{"formula": "Rh(C2H4)Cl2 adsorbed on the Al/Rh-terminated RhAl(110) surface", "xc": "rev-vdW-DF2", "remark": "some starts fell apart, so it may be short-lived", "closest Rh(ads)–Al(surf) contact [Å]": 2.47, "minimum Rh(ads)-Rh(surf) bond distance [Å]": 2.90, "closest Cl(ads)–Al(surf) contact [Å]": 2.52, "closest Cl(ads)–Rh(surf) contact [Å]": 2.54, "d_max(Rh-C) within the adsorbate [Å]": 2.22, "internal C-H bond length of the adsorbate [Å]": 1.09}